First-principles data

Formula  Symmetry  Method  Result
tetragonal CuPd9Y2  P4/mmm  r2SCAN  net magnetic moment 0.0 μB per atom
Pt3RhSe8  R-3m  r²SCAN+rVV10  width of hyperbolic range 0.00 eV; mean interband ε2 from 800 to 2500 nm 12